{"formula": "amorphous InGaZnO4 (cooled at 270 K/ps)", "case": "12 O atoms (those within 4 Å of the defect) at an O vacancy holding one H (charge +1; as H on metal; the missing O was bonded to 2 In, 1 Ga and 1 Zn; nearest metals Ga at 1.8 Å, In at 2.2 Å, In at 2.3 Å, Zn at 2.4 Å and In at 3.6 Å)", "xc": "DFT-r2SCAN", "remark": "not checked against measurements; a learned potential made the glass; without the cell's charged background, about 0.2 eV higher per unit of positive charge", "mean initial-state O 1s binding-energy shift (relative to the same atoms without the defect) [eV]": 0.24}